Simulation summary

scalar-relativistic Hartree-Fock predicts that a pair of neutral O and Os atoms in vacuum (most stable electronic state found, E = 0 for the dissociated atoms) (remark: not checked against measurements) has an interatomic potential energy U(r) at r = 0.2 Å of 9483.7 eV, an interatomic potential energy U(r) at r = 0.25 Å of 5829.5 eV, an interatomic potential energy U(r) at r = 0.3 Å of 3781.7 eV, an interatomic potential energy U(r) at r = 0.35 Å of 2519.8 eV, an interatomic potential energy U(r) at r = 0.4 Å of 1736.9 eV and an interatomic potential energy U(r) at r = 0.45 Å of 1235.6 eV. LDA predicts that PrAlO3 in its perovskite form (relaxed to zero stress, R-3c symmetry, referred to the pseudocubic cell with a ≤ b ≤ c) (remark: the same calculation in PBEsol on the r2SCAN+rVV10 structure missed its lab check) has an optical relative permittivity parallel to a of 4.63, an ε_∞ (E ∥ b) of 4.63 and an electronic (ion-clamped) permittivity along c of 4.63. optB88-vdW//rev-vdW-DF2 gives the elementary step *SiF → *F + *Si on Rh(211) (remark: not checked against measurements) a reaction energy with each species adsorbed separately of 1.00 eV. rev-vdW-DF2 predicts that CH3CCCCH2* dissociation to CH2CCCCH2* + H* on the CoSi2(110) surface exposing both Co and Si has a r(C···H) of the scissile bond in the transition structure of 1.72 Å, a TS imaginary mode frequency with a frozen slab (absolute value) of 827 1/cm, a net atomic Bader charges summed over the adsorbate in the transition state of -2.20 e and a ZPE correction to E_a,fwd of -0.15 eV. PBEsol gives atomic chlorine adsorbed on the (111) surface of metallic silver (Fm-3m) (unreconstructed, with the B step (close-packed, with a triangular microfacet), on the vicinal (332) surface with terraces 13.2 Å wide, one Cl per 8.6 Å of step, with Cl at the step, bonded to 1 Ag of the step's edge and 1 Ag of the terrace) (remark: not checked against measurements; on a coarse k-mesh; may be a saddle) an energy relative to the most stable step site of 0.23 eV. r2SCAN + spin-orbit coupling + Boltzmann transport with a constant relaxation time gives Hf3Sb (I-4) (r2SCAN structure) (remark: the same calculation in r2SCAN missed its lab check on Hall coefficients for a constant mean free path; so anisotropic that a polycrystal's value can lie far from the mean) an ordinary R_H (B ∥ a, B → 0, 295 K) of -15.8 ×10⁻¹⁰ m³/C, a weak-field ordinary Hall constant at 295 K for a c-axis field (positive if hole-like) of -6.52 ×10⁻¹⁰ m³/C and a direction-averaged ordinary low-field Hall coefficient R_H at 295 K (negative for electrons) of -12.7 ×10⁻¹⁰ m³/C. r2SCAN+rVV10 gives (dimethylamino)trimethylsilane adsorbed on Si(100)-(2×1) surface with one OH and one H per dimer and all OH groups aligned on one side of the row (in-plane cell area 1.18 nm²) a Δμ per cell on adsorption (positive for positive end outward) of 0.33 e Å, a vibrational zero-point term in the adsorption energy of 0.03 eV and a molar entropy of adsorption (harmonic) at 250 °C and 1 bar of -188 J/(mol K). CCSD(T)//ωB97X-D3(BJ) gives cleavage of the SiH3–vinyl bond upon electron attachment to the isolated molecule to give SiH3 and the C2H3⁻ anion (remark: not checked against measurements) a reaction threshold energy from thermochemistry at 0 K of 3.40 eV.